Computed values

## monoclinic HgZn2SSe2 in Cm, antimony substituting for selenium (Sb_Se) (next to 2 Hg and 2 Zn), 1 in 12
hybrid DFT (HSE06) results
calculated gap between the highest occupied and lowest unoccupied levels: 0.000 eV

## monoclinic InGa6As6Sb in Cm, tin substituting for gallium (Sn_Ga) (site 5 of 6), 1 in 18
DFT (PBEsol) results
calculated gap between the highest occupied and lowest unoccupied levels: 0.000 eV

## CdAs2 in I4122, Bi substituting for As, 25% Bi
WC results
calculated gap between the highest occupied and lowest unoccupied levels: 0.000 eV

## orthorhombic CaTiO3, silver substituting for titanium (Ag_Ti), 1 in 8
hybrid DFT (HSE06) results
calculated gap between the highest occupied and lowest unoccupied levels: 0.000 eV

## monoclinic Ga2SeTe2 in Cc, arsenic substituting for selenium (As_Se), 1 in 6
DFT (PBEsol) results
calculated gap between the highest occupied and lowest unoccupied levels: 0.000 eV

## monoclinic KNaNb2O6 in Pm, strontium substituting for potassium (Sr_K), 1 in 4
hybrid DFT (HSE06) results
calculated gap between the highest occupied and lowest unoccupied levels: 0.000 eV

## triclinic Sn2Si5CGe6 in P1, neutral missing silicon atom (v_Si) (site 5 of 5), 28-atom cell
DFT-LDA results
calculated gap between the highest occupied and lowest unoccupied levels: 0.000 eV

## trigonal K3NaP2O6F2 in P-3m1, neutral interstitial phosphorus (P_i), 42-atom cell
DSH results
calculated gap between the highest occupied and lowest unoccupied levels: 4.681 eV
total magnetic moment per cell: 1 μB
largest local magnetic moment (spin contribution): 0.118 μB

## LiNbO3-type ZnSnO3 in R3c, Na substituting for Sn, 12.5% Na
HISS results
calculated gap between the highest occupied and lowest unoccupied levels: 2.605 eV
total magnetic moment per cell: 3 μB
largest local magnetic moment (spin contribution): 0.824 μB

## stannite-type Cu2ZnSnSe4
PBEsol+D3(BJ) results
calculated gap between the highest occupied and lowest unoccupied levels: 0.000 eV

## orthorhombic SnGeSi10 in Pmm2, bismuth substituting for tin (Bi_Sn), 1 in 4
SG4 results
calculated gap between the highest occupied and lowest unoccupied levels: 0.000 eV

## PbSnSeTe in R-3m, Bi substituting for Te (next to 6 Pb), 1 in 8
DFT (PBEsol) results
calculated gap between the highest occupied and lowest unoccupied levels: 0.000 eV